First-principles data

RPA@r2SCAN run on SrCaSe4 (C2, no. 5) finished: energy of mixing from SrSe2 and CaSe2 in the C2/c structure = 2.573 meV/atom